## dissociative attachment process e + WH2Cl2 → Cl⁻ + WH2Cl in the gas phase
r2SCAN-D4//ωB97X-D3(BJ) results
remark: not checked against measurements
Eth (thermochemical, 0 K): 0.99 eV

## gas-phase dissociative electron attachment e⁻ + TiMeF2 → TiMeF + F⁻
ωB97M-V//ωB97X-D3(BJ) results
remark: not checked against measurements
Eth (thermochemical, 0 K): 3.07 eV

## the gas-phase ion-pair formation e⁻ + MoCl4Br → MoCl3Br⁺ + Cl⁻ + e⁻
PBE0-D3(BJ)//ωB97X-D3(BJ) results
remark: not checked against measurements
Eth (thermochemical, 0 K): 7.03 eV

## H⁻ formation from gaseous RhH(CO)3 by electron-induced ion-pair dissociation, leaving Rh(CO)3⁺
CCSD(T)//ωB97X-D3(BJ) results
remark: not checked against measurements
Eth (thermochemical, 0 K): 9.76 eV

## electron-impact cracking of SnF3Br gas to SnF3⁺ + Br + 2e⁻
B2GP-PLYP-D3(BJ)//ωB97X-D3(BJ) results
remark: not checked against measurements
Eth (thermochemical, 0 K): 13.20 eV

## dissociative ionization of gaseous Fe(CO)4(OH2) to Fe(CO)3(OH2)⁺ + CO + 2e⁻ by electron impact
B2GP-PLYP-D3(BJ)//ωB97X-D3(BJ) results
remark: not checked against measurements; the double hybrid and the other functionals disagree; a ground state's spin is unsure
Eth (thermochemical, 0 K): 9.15 eV

## gas-phase dissociative ionization e⁻ + AlMe2(SMe) → AlMe(SMe) + CH3⁺ + 2 e⁻
B2GP-PLYP-D3(BJ)//ωB97X-D3(BJ) results
remark: not checked against measurements
Eth (thermochemical, 0 K): 13.18 eV

## process PbH2(g) + e⁻ → PbH(g) + H⁺(g) + 2e⁻
PBE0-D3(BJ)//ωB97X-D3(BJ) results
remark: not checked against measurements
Eth (thermochemical, 0 K): 15.73 eV

## gas-phase dissociative ionization e⁻ + SnPhCl3 → SnCl3⁺ + Ph + 2 e⁻
PBE0-D3(BJ)//ωB97X-D3(BJ) results
remark: not checked against measurements
Eth (thermochemical, 0 K): 11.85 eV

## the gas-phase ion-pair formation e⁻ + CoCp(PH3) → CoCp⁻ + PH3⁺ + e⁻
ωB97M-V//ωB97X-D3(BJ) results
remark: not checked against measurements; a structure keeps a stray imaginary mode
Eth (thermochemical, 0 K): 10.61 eV

## dissociative ionization of gaseous BH3(PH3) to BH3⁺ + PH3 + 2e⁻ by electron impact
B2GP-PLYP-D3(BJ)//ωB97X-D3(BJ) results
remark: not checked against measurements
Eth (thermochemical, 0 K): 12.76 eV

## gas-phase DEA reaction TeOBr2 + e⁻ → TeBr2⁻ + O
ωB97M-V//ωB97X-D3(BJ) results
remark: not checked against measurements
Eth (thermochemical, 0 K): 0.68 eV